First-principles data

| compound | space group | system | theory | remark | surface energy γ [J/m^2] |
|---|---|---|---|---|---|
| PoGa2Se4 | I4/m | (101) surface, 9.7 Å film | DFT (LDA) | - | 0.54 |
| MoPd5 | Cmmm | (010) surface, 17.4 Å film | hybrid DFT (HSE06) | doubtful: it includes the strain energy of another functional's geometry | 1.31 |
| tetragonal ordered Ba₀.₈Sr₀.₂Au | P4/mmm, No. 123 | (110) face, 5.5 Å thick | DFT (r2SCAN) | - | 0.47 |
| orthorhombic Sr₂Zn₃O₅ | Immm, No. 71 | (010) face, 8.4 Å thick | r2SCAN+D3(BJ) | - | 0.99 |